Simulation summary

* orthorhombic TiMoSi<sub>4</sub> [Amm2], uniaxial strain ε = +1.6% along [100]: DFT-PBEsol mean density of states in a window of roughly ±0.2 eV centred on E<sub>F</sub> 0.653 states/eV per atom, strain energy per atom 0.816 meV/atom, tension-positive uniaxial stress 0.689 GPa
* cubic Mn<sub>3</sub>RhN [Pm-3m], 12 GPa: DFT-PBE mean density of states in a window of roughly ±0.2 eV centred on E<sub>F</sub> 1.298 states/eV per atom
* hexagonal TaVN<sub>2</sub> [P-6m2]: DFT-PBE (remark: doubtful) mean density of states in a window of roughly ±0.2 eV centred on E<sub>F</sub> 0.088 states/eV per atom
* V3Sb2Se3 [P-62m], +2.4% uniaxial strain along [0001]: DFT-PBEsol mean density of states in a window of roughly ±0.2 eV centred on E<sub>F</sub> 0.789 states/eV per atom, degree of spin polarisation around E<sub>F</sub> 56.15 %, max. atomic spin moment m<sub>s</sub> 1.211 μ_B, strain energy per atom 2.278 meV/atom, tension-positive uniaxial stress 1.530 GPa
* trigonal BaCd<sub>2</sub>Sb<sub>2</sub> [P-3m1]: DFT-PBE (remark: doubtful) mean density of states in a window of roughly ±0.2 eV centred on E<sub>F</sub> 0.042 states/eV per atom
* 4H-Ag [P63/mmc], +1.5% shear strain between [0001] and [11-20]: SCC-DFTB (tight binding) (remark: doubtful: the differences between the cells may be largely numerical noise or rounding) mean density of states in a window of roughly ±0.2 eV centred on E<sub>F</sub> 0.344 states/eV per atom
* mercury lead oxide HgPbO3 [R32], on the lattice of HgGeO3: DFT-PBE (remark: doubtful) mean density of states in a window of roughly ±0.2 eV centred on E<sub>F</sub> 0.101 states/eV per atom
* tetragonal TaNbGa<sub>6</sub> [P4/mmm]: MS2 mean density of states in a window of roughly ±0.2 eV centred on E<sub>F</sub> 0.146 states/eV per atom
* rock-salt titanium(IV) carbide: DFT-PBE mean density of states in a window of roughly ±0.2 eV centred on E<sub>F</sub> 0.150 states/eV per atom, Fermi-surface average of v<sub>F</sub> 5.675 10⁵ m/s
* LuSc2N3 [P-3m1]: DFT-PBEsol mean density of states in a window of roughly ±0.2 eV centred on E<sub>F</sub> 0.025 states/eV per atom
* monoclinic Ti<sub>2</sub>IrPdSi<sub>4</sub> [Pm]: DFT-r2SCAN mean density of states in a window of roughly ±0.2 eV centred on E<sub>F</sub> 0.486 states/eV per atom
* cubic Mg<sub>4</sub>N [Pm-3m]: DFT-r2SCAN mean density of states in a window of roughly ±0.2 eV centred on E<sub>F</sub> 0.347 states/eV per atom
* tetragonal HgPbSe<sub>2</sub> [P4/mmm], lattice fixed to that of HgPbS<sub>2</sub>: DFT-PBEsol mean density of states in a window of roughly ±0.2 eV centred on E<sub>F</sub> 0.232 states/eV per atom, Fermi-surface average of v<sub>F</sub> 8.039 10⁵ m/s
* Cd2PCl [R-3m], on the lattice of Cd2AsCl: rSCAN mean density of states in a window of roughly ±0.2 eV centred on E<sub>F</sub> 0.127 states/eV per atom
* tetragonal Sr<sub>2</sub>TiNbS<sub>6</sub> [P4/mmm]: DFT-r2SCAN (remark: doubtful) mean density of states in a window of roughly ±0.2 eV centred on E<sub>F</sub> 0.219 states/eV per atom
* rock-salt scandium monoantimonide, uniaxial strain ε = -2% along [001]: DFT (LDA) mean density of states in a window of roughly ±0.2 eV centred on E<sub>F</sub> 0.187 states/eV per atom, Fermi-surface average of v<sub>F</sub> 7.054 10⁵ m/s, strain energy per atom 5.809 meV/atom, tension-positive uniaxial stress -3.962 GPa
* monoclinic PdNi<sub>3</sub>SiGe<sub>3</sub> [Pm]: DFT-PBE mean density of states in a window of roughly ±0.2 eV centred on E<sub>F</sub> 0.307 states/eV per atom
* TaHfC2 [P-3m1]: DFT-PBEsol mean density of states in a window of roughly ±0.2 eV centred on E<sub>F</sub> 0.289 states/eV per atom, Fermi-surface average of v<sub>F</sub> 5.976 10⁵ m/s
* cubic PbSnHfNbO<sub>6</sub> [F-43m]: vdW-DF2 mean density of states in a window of roughly ±0.2 eV centred on E<sub>F</sub> 0.419 states/eV per atom
* FeTaO4 [Cmmm]: DFT (LDA) (remark: not the ground state) mean density of states in a window of roughly ±0.2 eV centred on E<sub>F</sub> 0.484 states/eV per atom, degree of spin polarisation around E<sub>F</sub> -35.03 %, max. atomic spin moment m<sub>s</sub> 3.830 μ_B; vs measured: FeTaO4 (P42/mnm): ordered moment 2.96 μB (for Fe, 77 K)
* NiAs-type molybdenum mononitride [P6<sub>3</sub>/mmc], [1-100]–[11-20] shear strain: +2.25%: SCAN mean density of states in a window of roughly ±0.2 eV centred on E<sub>F</sub> 0.446 states/eV per atom, Fermi-surface average of v<sub>F</sub> 7.385 10⁵ m/s
* CaF2-type platinum dialuminide: DFT-PBEsol mean density of states in a window of roughly ±0.2 eV centred on E<sub>F</sub> 0.391 states/eV per atom, Fermi-surface average of v<sub>F</sub> 9.925 10⁵ m/s, G<sub>VRH</sub> 41.80 GPa, modulus of elasticity (Hill average) 114.0 GPa, c<sub>11</sub> 186.9 GPa, c<sub>12</sub> 116.1 GPa
* monoclinic TiPt<sub>3</sub>Si<sub>3</sub>Ge [Pm], uniaxial strain ∥ [010]: +2%, transverse dimensions constant: DFT-PBEsol mean density of states in a window of roughly ±0.2 eV centred on E<sub>F</sub> 0.543 states/eV per atom
* orthorhombic Fe<sub>3</sub>Co<sub>4</sub>Pt [Cmmm]: PW91 mean density of states in a window of roughly ±0.2 eV centred on E<sub>F</sub> 0.629 states/eV per atom, degree of spin polarisation around E<sub>F</sub> -45.30 %, max. atomic spin moment m<sub>s</sub> 2.773 μ_B